Computed values

At the r2SCAN+rVV10 level, Im-3m Na(100) on Pmmn Cu3Ge(021), fit 3 shows an interfacial work of separation of 1.25 J m⁻², a minimum distance across the interface d_min of 2.67 angstrom and a contact potential difference (CPD) of -2.03 eV.
At the r2SCAN+rVV10 level, Fm-3m Al(111) on Imma BaAg2(011) shows an interfacial work of separation of 1.37 J m⁻², a minimum distance across the interface d_min of 2.61 angstrom and a contact potential difference (CPD) of 1.87 eV.